First-principles data

The (1 1 1) surface of L12 PtNi3 (space group Pm-3m, #221) (4.2 Å film) was studied in PET-OMat-S (machine-learned potential), where its surface energy σ equals 1.81 J/m².
Within optB86b-vdW, the (1 1 0) surface of antifluorite Rb2O (19.0 Å film) (remark: doubtful: it includes the strain energy of another functional's geometry) is found to have a surface energy σ of 0.38 J/m².
Within PBEsol, the (1 0 0) surface of tetragonal In2GaP2Sb (space group I-4m2, #119) (8.4 Å film) is found to have a surface energy σ of 0.54 J/m².
The (0 0 1) surface of tetragonal Ba2HfO4 (space group I4/mmm, #139) (6.7 Å film) was studied in PBEsol, where its surface energy σ equals 0.59 J/m².